Calculated properties

4H-silicon carbide (P63mc), Ru_i defect, 4H polytype, charge +1, spin 1/2, about Cs symmetry, nucleus: Si with 4 C at 1.78 to 2.01 Å and 1 Ru at 2.17 Å, 2.17 Å from the atom with the most spin, mean of 2 alike
functional: HSE06
remark: the isotropic part lacks core polarization
²⁹Si principal hyperfine coupling constant (smallest in magnitude): 5.03 MHz
²⁹Si A-tensor principal component of second-largest magnitude: 6.10 MHz
²⁹Si HF tensor principal value Aii (largest in magnitude): -13.7 MHz